Computed values

| Crystal | Symmetry | Case | Theory | Remark | Result |
|---|---|---|---|---|---|
| CF dissociation (CF* → C* + F*) on Ru(0001) with atomic iodine preadsorbed at 5.9 nm⁻² | - | 1.02 nm² cell | harmonic transition-state theory on r2SCAN+rVV10//rev-vdW-DF2 | the same calculation in rev-vdW-DF2 missed its lab check on clean surfaces' barriers | log10 of the forward rate constant in s⁻¹ (200 °C) 1.5; log10 of the forward rate constant in s⁻¹ (300 °C) 3.5; log10 of the forward rate constant in s⁻¹ (400 °C) 5.0; log10 of the backward rate constant in s⁻¹ (300 °C, per site at unit coverages) 0.6 |
| HF/H3O⁺ cleavage of the Si–H bond of the silicon model cluster Si(SiH3)F2–H in water | - | 3 further explicit waters, etchant at 1 mol/L, its parts already together, associative path | LC-ωPBE-D3(BJ)/SMD//B3LYP-D4 | this method missed its lab check | Gibbs energy of the reactant complex relative to the separated reactants (25 °C) 35.8 kJ/mol; Gibbs energy of the intermediate relative to the separated reactants (adduct, 25 °C) 42.7 kJ/mol; Gibbs energy of the second transition state relative to the separated reactants (Si-H breaks and H transfer, 25 °C) 73.4 kJ/mol; Gibbs energy of the product complex relative to the separated reactants (25 °C) -69.9 kJ/mol |
| threefold-coordinated N with a dangling bond (bonded to three Ga) near the HfO2/GaN(0001) interface | - | 1.1 Å into the GaN from interface 2, the N face, (000-1), of GaN against HfO2, total charge +1, reaction: N-H + H on an anion → bare N + H2 | HISS | one path at one site in one model; the bonds that change differ from those named; may include a change elsewhere in the stack; not checked against measurements | energy of the initial state relative to the neutral dangling bond alone, H2 in the gas and a hole at the valence edge of GaN -5.16 eV |
| beta-trisilicon tetranitride | P63/m | defect pair of O replacing N and O at an interstitial site, on the N site with 3 Si neighbours at a mean 1.73 Å, net spin 1 μB at charge 0 and 0 μB at charge -1 | DD-r2SCAN | from an extrapolated curve; such values missed their lab check | relaxation energy (charge 0, from the geometry of charge -1) 1.69 eV; Huang Rhys factor (charge 0, from the geometry of charge -1) 37 |
| reduced-density amorphous InGaZnO4 (ρ = 4.75 g cm⁻³) | - | In atom (bonded to 6 O; 3.64 Å from the defect) at interstitial H (charge +1; as a hydroxyl; nearest metals Ga at 2.4 Å, Zn at 2.6 Å, In at 2.7 Å, Ga at 3.2 Å and Zn at 3.3 Å) | r²SCAN | not checked against measurements; a learned potential made the glass; includes a lasting rearrangement of the glass; without the cell's charged background, about 0.2 eV higher per unit of positive charge; with the core hole its sign may differ | initial-state In 1s binding-energy shift (relative to its element's mean in the defect-free film) 0.16 eV; initial-state In 1s binding-energy shift (relative to the same atom without the defect) 0.09 eV |
| Si(100)-(2×1), with one NH2 and one H on each dimer, and every NH2 on the same side of the row | - | surface Si atom (bonded to 2 Si, and to F and N of the adsorbate; 3.0 Å below the adsorbate-free surface's top heavy atom) beside reacted NF3 (split into N (on Si) and 3 × F (on Si)), coverage 0.85 per nm² | HSE06 ΔSCF on r2SCAN+rVV10 geometries | other products may be lower | core-level Si 2p3/2 binding energy (from the vacuum level of the adsorbate-free surface, calibrated to one measured line) 105.11 eV; core-level Si 2p3/2 binding-energy shift (relative to the substrate's own line) 1.75 eV |
| SiH3CH3* on Si-terminated C54-TiSi2(111) precovered by Ti* at 17.6 nm⁻² | - | 1.36 nm² cell | RPBE//rev-vdW-DF2 | the same calculation in rev-vdW-DF2 missed its lab check on clean surfaces; the program warned about an electronic state; an adsorbed state may be short-lived; it may split as it lands | adsorption energy (negative if bound) -1.40 eV |
| Nb (niobium metal) | Im-3m | F at an interstitial site, under 1 bar each of HF and H2, if no compound forms | PBEsol on rescaled r2SCAN geometries | not checked against measurements | log10 of the solubility in F atoms per host atom (100 °C) -17.8; log10 of the solubility in F atoms per host atom (400 °C) -11.6; log10 of the solubility in F atoms per host atom (800 °C) -8.7 |
| thermal atomic layer deposition of Ir by exposing Ir(100) to (η⁵-C₅H₄Et)Ir(η⁴-1,3-C₆H₈), O2 and H2 in that order | - | doses: 10 Pa for 2 s then 100 Pa for 10 s then 100 Pa for 10 s, with 5 s purges, chd: 1,3-cyclohexadiene | a mean-field microkinetic model on rev-vdW-DF2 (worse than guessing on published processes) | this model missed its lab check; the model has no sink for the precursor's carbon, so any that stays limits growth; by-products leave only because the model's crowding weakens their binding; self-limited growth | net Ir growth per cycle (100 °C) 1.5 atoms/nm²; net Ir growth per cycle (200 °C) 2.4 atoms/nm²; net Ir growth per cycle (300 °C) 1.7 atoms/nm² |
| bare Ag(111) | - | Cl atom (in ClMoO2; bonded to Mo) of the adsorbed product of the step MoO2Cl2 → MoO2Cl* + Cl*, coverage 0.87 per nm² | r2SCAN ΔSCF on r2SCAN+rVV10 geometries | not checked against measurements; the product may have lower forms | core-level Cl 2p3/2 binding-energy shift (relative to Cl bonded to Mo in gaseous MoO2Cl2, after adding the adsorbate-free surface's work function) -3.57 eV; initial-state part of the Cl 2p3/2 shift (relative to Cl bonded to Mo in gaseous MoO2Cl2, after adding the adsorbate-free surface's work function) -1.02 eV; final-state (screening) part of the Cl 2p3/2 shift (relative to Cl bonded to Mo in gaseous MoO2Cl2, after adding the adsorbate-free surface's work function) -2.55 eV |
| NH2* on PF3-precovered Rh(111), 3.0 PF3 nm⁻² | - | 1.01 nm² cell | r2SCAN+rVV10//rev-vdW-DF2 | the same calculation in rev-vdW-DF2 missed its lab check on clean surfaces; the slab's lower magnetic state isn't used | formation energy (against NH3(g) and H2(g)) -0.63 eV; change in adsorption energy from the clean surface (positive if weaker) -0.05 eV |
| 4H-carborundum | - | defect pair of B replacing Si and O at an interstitial site, 4H polytype, charge -1, Cs symmetry, local vibrational mode: the 3rd highest of 5 | r²SCAN | may lie within the host's longitudinal optical band | angle of the motion from the c axis (for the defect's B) 88 degrees |
| CoSi2 (cobalt disilicide) | Fm-3m | solute Sc atoms, rich limits set by the pure elements or spontaneous vacancies, ignoring other compounds | r²SCAN | this method missed its lab check; this route is in doubt | equilibrium activation energy of diffusion by Co vacancies, from its most stable site (Co-rich) 5.83 eV; equilibrium activation energy of diffusion by Co vacancies, from its most stable site (Si-rich) 2.76 eV |
| surface reaction MoCl4_ads → MoCl3_ads + Cl_ads on Mo(321) with 5.4 × 10¹⁴ cm⁻² of preadsorbed Al | - | 1.11 nm² cell | optB88-vdW//rev-vdW-DF2 | the same calculation in rev-vdW-DF2 missed its lab check on clean surfaces' barriers | energy of the transition state relative to the gas-phase reactant -4.44 eV; energy of the transition state less that on the clean surface, both relative to the gas 1.38 eV |
| amorphous In-Ga-Zn-O (In:Ga:Zn = 1:1:2) | - | Zn atom (bonded to 4 O; 2.51 Å from the defect) at interstitial H (charge -1; as a hydroxyl; nearest metals Zn at 2.4 Å, Zn at 2.5 Å, Zn at 2.5 Å, Ga at 2.5 Å and Zn at 2.9 Å) | r²SCAN | not checked against measurements; a learned potential made the glass; it may ionize in a larger cell; metals trap two of the electrons, and in HSE06 such forms are almost never as stable as charge +1; without the cell's charged background, about 0.2 eV higher per unit of positive charge; with the core hole its sign may differ | initial-state Zn 1s binding-energy shift (relative to its element's mean in the defect-free film) 0.06 eV; initial-state Zn 1s binding-energy shift (relative to the same atom without the defect) 0.61 eV |
| wurtzite AlN | P63mc | O on N's site next to interstitial H, net spin 0 μB at charge +2 and 1 μB at charge +1, in a metastable form at charge +2 | HISS + one-dimensional multiphonon theory with HSE06 coupling | one charge is never the lowest (negative U); the pair isn't bound at some charges; the carrier changes its orbital on the way; one vibration describes it poorly; from an extrapolated curve; near or past the s-wave limit, so it only shows fast capture; such values missed their lab check badly, and real capture can be far faster | direct multiphonon capture cross-section at 300 K (electron capture at charge +2) 1.7e-13 cm² |